Formula, Space group, System, Functional, Remark, Result
quartz (silica), P3221, "point defect Si_i, net spin 0 μB at charge +2 and 1 μB at charge +1, in a metastable form at charge +1", HISS, "one vibration describes it poorly; from an extrapolated curve; such barriers missed their lab check, and real ones can be far lower", classical capture barrier from the configuration-coordinate curves (electron capture at charge +2) 0.56 eV
wurtzite GaN, P63mc, "Pt on Ga's site, net spin 2 μB at charge +1 and 3 μB at charge 0", r2SCAN meta-GGA, "from an extrapolated curve; such barriers missed their lab check, and real ones can be far lower", classical capture barrier from the configuration-coordinate curves (hole capture at charge 0) 0.02 eV